DFT results

crystal, space group, system, functional, remark, result
Sn₄CrSe₈, R3̄m, "neutral Se-site vacancy (3-fold site), 26-atom cell", PBEsol+DMFT, -, largest long-lived d-shell local moment in the paramagnetic state 3.043 μ_B; largest instantaneous d-shell magnetic moment 3.330 μ_B
CrInScF₆, C2, "(100) slab, 5.8 Å film", DFT-HSE06, -, calculated energy gap 4.38 eV
ordered Ba₀.₅Ca₀.₅Au, P4/mmm, "Rb replacing Ba, 1 in 8", DFT-r2SCAN, -, length of lattice vector a 3.826 angstrom; length of lattice vector c 7.517 angstrom; avg. dopant–NN distance (14 neighbors) 3.657 angstrom; volume change per atom 0.447 %
ilmenite zinc tin trioxide, -, "Ca replacing Zn, 1 in 8", r²SCAN+SOC, doubtful: it includes the strain energy of another functional's geometry, substitution energy E_sub -3.46 eV
Ti₆O, C2/m, "C replacing O, 1 in 4", DFT-PBEsol, -, N(E) within ~0.4 eV of EF 0.925 states/eV per atom
Cu₃Au₄, I4/mmm, "neutral Au antisite on the Cu site (13-fold site), 35-atom cell, Cu-rich", DFT-HSE06, doubtful: it includes the strain energy of another functional's geometry, defect formation enthalpy ΔHf 0.27 eV
technetium(III) bromide (TcBr₃), Pmmn, "W replacing Tc, 25% W", r²SCAN+rVV10, -, N(E) within ~0.4 eV of EF 0.771 states/eV per atom
Sc3IrGa5, P-62m, -, r²SCAN+SOC, doubtful: it includes the strain energy of another functional's geometry, formation energy -0.82 eV atom⁻¹